Computed values

Task: estimate the HSE06@PBE result for AlAu2GaS4 (space group No. 82).
Answer: calculated band-gap energy 1.18 eV

Task: estimate the GW (G0W0@PBE) result for InN4Sc3 (space group No. 47).
Answer: calculated direct gap E_g,dir 1.549 eV